ZrNbSe4 (P2/m, monoclinic) / hybrid DFT (HSE06) / calculated band gap: 0.00 eV
RbCoC4O4 (I-4, tetragonal) / BEEF-vdW / calculated band gap: 3.75 eV
Co4Cu5Ni (P2/m) / DFT (LDA) / calculated band gap: 0.00 eV
C3H3BrN2O3 (P21/m) / r2SCAN+D3(BJ) / calculated band gap: 3.32 eV